* clean molybdenum (110) surface, reaction [O]* + MoOF4 → F* + [O]MoOF3* at a full inhibitor layer of acetic acid (bound by AcOH → C2H3O* + O* + ½ H2; 3.9 per nm²), 1.54 nm² of surface per supercell: rev-vdW-DF2//r2SCAN+rVV10 (remark: not checked against measurements) energy of the adsorbed products relative to the separated reactants -1.55 eV
* β-Si3N4(0001) with 6.0 Si-H and 6.0 NH per nm², reaction Ru(dmbd)(CO)3 → Ru(dmbd)(CO)2* + CO (Ru(dmbd)(CO)3 = tricarbonyl(2,3-dimethylbutadiene)ruthenium), 1.50 nm² cell: ωB97M-V//r2SCAN+rVV10 (remark: not checked against measurements) energy of the adsorbed products relative to the separated reactants 1.03 eV, ΔEr for non-interacting reactants going to non-interacting products 1.20 eV, by-product desorption energy 0.17 eV
* amorphous HfO2 with 6.7 OH per 100 Å² of surface, reaction C3H7O* + H2O → iPrOH + OH* at a full inhibitor layer of isopropanol (bound by iPrOH + OH* → C3H7O* + H2O; 5.0 per nm²), 1.19 nm² of surface per supercell: r2SCAN+rVV10 (remark: this method missed its lab check on layers' densities and losses; one patch of a glass that a learned potential made; other bonds change too; the product isn't quite the equation's) ΔEr for non-interacting reactants going to non-interacting products 0.09 eV
* a-SiO2 (4.1 OH/nm²) bearing O-Co(C5H5)* formed by O-H* + Cp2Co → O-Co(C5H5)* + CpH, reaction Co(C5H5)* + H2 → CoH* + CpH, 1.45 nm² of surface per supercell: ωB97M-V//r2SCAN+rVV10 (remark: not checked against measurements; one patch of a glass that a learned potential made; the precursor's own reaction is doubtful; the slab has a lower form) energy of the adsorbed products relative to the separated reactants 0.64 eV, ΔEr for non-interacting reactants going to non-interacting products 1.86 eV, by-product desorption energy 1.22 eV
* amorphous MoO3 with 4.1 OH per nm² (a model of molybdenum's native oxide), reaction Hf(NMe2)4 → Hf(NMe2)3* + NMe2* (Hf(NMe2)4 = tetrakis(dimethylamido)hafnium) at a full inhibitor layer of bis(dimethylamino)dimethylsilane (bound by SiMe2(NMe2)2 + H* → SiC4H12N* + C2H7N; 2.0 per nm²), less one molecule per cell,, 1.46 nm² cell: optB88-vdW//r2SCAN+rVV10 (remark: not checked against measurements; in the adsorbed product the ligand only bridges to the surface; one patch of a glass that a learned potential made) energy of the adsorbed products relative to the separated reactants -1.88 eV
* clean cobalt (0001) surface, reaction CoCp(CO)2 → Co(C5H5)(CO)* + CO* (CoCp(CO)2 = dicarbonyl(cyclopentadienyl)cobalt), 0.84 nm² of surface per supercell: r2SCAN+rVV10 (remark: not checked against measurements) energy of the adsorbed products relative to the separated reactants -3.14 eV
* H-terminated Si(100)-(2×1), one H per surface dimer atom, reaction Si-H* + Ru(tmm)(CO)3 → Si-Ru(CO)3(tmm·H)* (Ru(tmm)(CO)3 = tricarbonyl(trimethylenemethane)ruthenium), 1.18 nm² of surface per supercell: HSE06-D3(BJ)//r2SCAN+rVV10 (remark: not checked against measurements) adsorbed-product state energy with respect to the isolated reactants (with annealing of the surface) -1.73 eV
* hydroxylated (0001) surface of wurtzite ZnO with 5.6 bridging OH groups per nm², reaction O-H* + HfCl4 → O-HfCl3* + HCl at a full inhibitor layer of (dimethylamino)trimethylsilane (bound by SiMe3(NMe2) + H* → SiC3H9* + C2H7N; 2.8 per nm²), 1.44 nm² of surface per supercell: optB88-vdW//r2SCAN+rVV10 (remark: not checked against measurements; a surface atom is drawn up, over an unknown barrier; other bonds change too; the polar slab has an unscreened field) ΔEr for non-interacting reactants going to non-interacting products -0.83 eV
* clean ruthenium (0001) surface, reaction Ru(tmm)(CO)3 → C7H5O3Ru* + H* (by C-H scission; Ru(tmm)(CO)3 = tricarbonyl(trimethylenemethane)ruthenium) at a full inhibitor layer of diethyl disulfide (bound by Et2S2 → 2 C2H5S*; 2.5 per nm²), 1.57 nm² of surface per supercell: r2SCAN+rVV10 (remark: not checked against measurements; the inhibitors move aside, over an unknown barrier) energy of the adsorbed products relative to the separated reactants 0.12 eV
* amorphous WO3 with 4.1 OH per nm² (a model of tungsten's native oxide), reaction O-[C5H13O2Si]* + MoCl5 → O-MoCl4* + [C5H13O2Si]Cl at a full inhibitor layer of trimethoxy(propyl)silane (bound by Si(nPr)(OMe)3 + H* → SiC5H13O2* + CH4O; 2.0 per nm²), less one molecule per cell,, 1.46 nm² cell: rev-vdW-DF2//r2SCAN+rVV10 (remark: not checked against measurements; one patch of a glass that a learned potential made) energy of the adsorbed products relative to the separated reactants -0.17 eV
* uncovered cubic TaN(100) in a distorted form, reaction Hf(NMe2)4 → C8H23HfN4* + H* (by C-H scission, on the surface's metal atoms; Hf(NMe2)4 = tetrakis(dimethylamido)hafnium) at a full inhibitor layer of ethanol (bound by EtOH → C2H5O* + ½ H2; 7.8 per nm²), less one molecule per cell,, 1.54 nm² of surface per supercell: rev-vdW-DF2//r2SCAN+rVV10 (remark: not checked against measurements; a product has no bond to the surface, and might desorb; its electronic state is in doubt; the ideal slab's distortion is peculiar to this cell) energy of the adsorbed products relative to the separated reactants 0.69 eV
* amorphous Al2O3 with 7.2 OH per 100 Å² of surface, reaction O-H* + SiHCl3 → O-SiHCl2* + HCl, 1.11 nm² of surface per supercell: HSE06-D3(BJ)//r2SCAN+rVV10 (remark: not checked against measurements; one patch of a glass that a learned potential made; other bonds change too; the slab has a lower form) energy of the adsorbed products relative to the separated reactants -1.54 eV
* TiN(111), with a full layer of O in the places of the next N, and H on one O in three, carrying the product of O-H* + MoCp2H2 → O-MoH(C5H5)2* + H2, reaction MoH(C5H5)2* + H2 → MoH2(C5H5)* + CpH, 0.93 nm² of surface per supercell: rev-vdW-DF2//r2SCAN+rVV10 (remark: not checked against measurements; the precursor's own reaction is doubtful; the reference surface relaxed to a lower form) ΔEr for non-interacting reactants going to non-interacting products -0.07 eV
* Cu2O(100) with 5.6 bridging OH/nm² (model of native copper oxide), reaction Ru(cymene)(chd) → C16H21Ru* + H* (by C-H scission, and then H2O leaves to the gas, taking the surface's OH with it; Ru(cymene)(chd) = (1,3-cyclohexadiene)(p-cymene)ruthenium), 1.43 nm² of surface per supercell: rev-vdW-DF2//r2SCAN+rVV10 (remark: not checked against measurements) ΔEr for non-interacting reactants going to non-interacting products -0.46 eV
* clean copper (100) surface, reaction Ru(tmm)(CO)3 → Ru(tmm)(CO)2* + CO* (Ru(tmm)(CO)3 = tricarbonyl(trimethylenemethane)ruthenium) at a full inhibitor layer of aniline (bound by aniline → C6H6N* + ½ H2; 3.9 per nm²), less one molecule per cell,, 1.01 nm² of surface per supercell: optB88-vdW//r2SCAN+rVV10 (remark: not checked against measurements; the inhibitors move aside, over an unknown barrier) energy of the adsorbed products relative to the separated reactants -0.10 eV
* H-terminated Ge(100)-(2×1), one H per surface dimer atom, reaction Ge-H* + MoF6 → Ge-MoF5* + HF, 1.28 nm² of surface per supercell: r2SCAN+rVV10 (remark: not checked against measurements; the path was followed in a higher electronic state) energy of the adsorbed products relative to the separated reactants -0.33 eV, by-product desorption energy 0.55 eV
* (0001) facet of hexagonal La2O3 bearing 10.0 hydroxyl (OH) groups per square nanometer, reaction Ru(dmbd)(CO)3 → Ru(dmbd)(CO)2* + CO (Ru(dmbd)(CO)3 = tricarbonyl(2,3-dimethylbutadiene)ruthenium), 1.20 nm² of surface per supercell: optB88-vdW//r2SCAN+rVV10 (remark: not checked against measurements; the slab has a lower form; the surface has many forms, and lower ones may exist) energy of the adsorbed products relative to the separated reactants -0.25 eV, ΔEr for non-interacting reactants going to non-interacting products 0.05 eV, by-product desorption energy 0.30 eV
* bare W(110), reaction Mo(PhEt)2 → C16H19Mo* + H* (by C-H scission; Mo(PhEt)2 = bis(ethylbenzene)molybdenum) at a full inhibitor layer of butanethiol (bound by BuSH → C4H9S* + ½ H2; 6.1 per nm²), less one molecule per cell,, 1.48 nm² cell: optB88-vdW//r2SCAN+rVV10 (remark: not checked against measurements; a structure isn't fully relaxed; the reference layer relaxed to a lower form) energy of the adsorbed products relative to the separated reactants 0.72 eV
* wurtzite CoO(0001) with 5.7 bridging OH per nm² (a model of cobalt's native oxide), reaction MoO2Cl2 → MoO2Cl* + Cl* at a full inhibitor layer of aniline (bound by aniline + OH* → C6H6N* + H2O; 3.6 per nm²), 1.40 nm² cell: optB88-vdW//r2SCAN+rVV10 (remark: not checked against measurements; this method nearly closes the oxide's gap) energy of the adsorbed products relative to the separated reactants -1.89 eV